Calculations on hafnium cobalt silicide (HfCoSi2) in #47 with r2SCAN meta-GGA yield a formation energy of -0.27 eV/atom.

With revPBE+D3(BJ), we obtain for Ga8Te2Se3S3 in #156 a formation energy of -0.57 eV/atom.

Calculations on tungsten molybdenum nitride (W4Mo3N7) in #187 (P-6m2 ordered phase, 21% dissimilar pairs) with DFT (PBE) (remark: doubtful: it includes the strain energy of another functional's geometry) yield a formation energy of -0.20 eV/atom.

Calculations on zirconium arsenide (ZrAs) in #225 with r2SCAN meta-GGA (remark: doubtful: it includes the strain energy of another functional's geometry) yield a formation energy of -1.28 eV/atom.

Calculations on RbCaBr2I in Pmma with DFT (PBE) yield a formation energy of -1.90 eV/atom.

Calculations on tungsten tin telluride (WSnTe4) in #156 with r²SCAN+rVV10 yield a formation energy of 0.09 eV/atom.

Calculations on In6AlN2As5 in #8 with r2SCAN meta-GGA yield a formation energy of -0.24 eV/atom.

With SevenNet-l3i5 (machine-learned potential), we obtain for K2Pb2CS in #156 a formation energy of 0.15 eV/atom.

With DFT (PBE), we obtain for the Ni-Ti compound NiTi in #123 a formation energy of -0.34 eV/atom. Experiment gives NiTi (B2, Pm-3m) a formation enthalpy of -68 kJ/mol.

With LAK, we obtain for Ta3Cr3N4 in P4mm (remark: doubtful: it includes the strain energy of another functional's geometry) a formation energy of -0.58 eV/atom.

Calculations on Hf3Si3N8 in Imm2 with r2SCAN meta-GGA (remark: doubtful: it includes the strain energy of another functional's geometry) yield a formation energy of -1.22 eV/atom.

With MACE-MPA-0 (machine-learned potential), we obtain for TaGeSi in #99 a formation energy of -0.28 eV/atom.

With DFT-LDA, we obtain for cobalt nickel silicide (CoNi3Si4) in #6 (remark: doubtful: it includes the strain energy of another functional's geometry) a formation energy of -0.62 eV/atom.

With revTPSS, we obtain for TiRuNi2Si8 in P2/m (remark: doubtful: it includes the strain energy of another functional's geometry) a formation energy of -0.35 eV/atom.

Calculations on platinum nickel germanide (PtNi3Ge4) in #26 with DFT-LDA yield a formation energy of -0.42 eV/atom.

With MS2, we obtain for IrPb in P6/mmm (remark: doubtful: it includes the strain energy of another functional's geometry) a formation energy of 0.30 eV/atom.

With rVV10, we obtain for Pb2SSe in #129 a formation energy of -0.63 eV/atom.

With r2SCAN meta-GGA, we obtain for TiPd2Zn in P4/mmm (remark: doubtful: it includes the strain energy of another functional's geometry) a formation energy of -0.57 eV/atom.

Calculations on a 2D sheet of hafnium molybdenum sulfide (HfMoS4) with DFT-LDA yield a formation energy of -1.14 eV/atom.

Calculations on nickel tin antimonide (Ni3Sn2Sb2) in #12 with PET-OMat-S (machine-learned potential) yield a formation energy of -0.20 eV/atom.

With DFT (PBE), we obtain for copper indium gallium oxide (Cu3In2GaO6) in #12 (remark: doubtful: it includes the strain energy of another functional's geometry) a formation energy of -1.16 eV/atom.

With r2SCAN meta-GGA, we obtain for indium phosphide (InP) in #140 a formation energy of 0.23 eV/atom. In experiments on InP (F-43m), the formation enthalpy is -88.7 kJ/mol (298 K).

With PW91, we obtain for Sc4Ru2InAl in Pmmm a formation energy of -0.60 eV/atom.

Calculations on ZnSnN2 in Pca21 with PET-OMAD-S (machine-learned potential) yield a formation energy of -0.01 eV/atom.

With r2SCAN meta-GGA, we obtain for NbMo3N4 in C2/m (remark: doubtful: it includes the strain energy of another functional's geometry) a formation energy of -0.65 eV/atom.

With DFT (PBEsol), we obtain for Ga2AlAs3 in P3m1 (P3m1 order with 17% unlike pairs) (remark: doubtful: it includes the strain energy of another functional's geometry) a formation energy of -0.31 eV/atom.

With DFT (PBE), we obtain for the Ho-Ni-Ga compound Ho2NiGa12 in #125 a formation energy of -0.35 eV/atom.

Calculations on CdHfSi2O7 in #5 with RPBE (remark: doubtful: it includes the strain energy of another functional's geometry) yield a formation energy of -2.66 eV/atom.

Calculations on the Y-Nb compound YNb in #221 with DFT (PBE) yield a formation energy of 0.58 eV/atom.

With DFT (PBE), we obtain for Mg4Zn3O7 in R3m a formation energy of -2.11 eV/atom.

With optB88-vdW, we obtain for zirconium titanium vanadium silicide (ZrTiV2Si4) in #47 (remark: doubtful: it includes the strain energy of another functional's geometry) a formation energy of -0.28 eV/atom.

Calculations on theta-TaN in #187 with DFT (PBE) yield a formation energy of -1.13 eV/atom. As measured, TaN (phase not stated) has a formation enthalpy of -58.2 kcal/mol (298 K).